First-principles data

orthorhombic ordered Hf₀.₅Zr₀.₅O₂ (space group Pmn2₁) by PBEsol → lowest zone-center optical phonon frequency (negative if imaginary) 89.98 cm⁻¹, average high-frequency dielectric constant 6.030, mean long-wavelength refractive index 2.456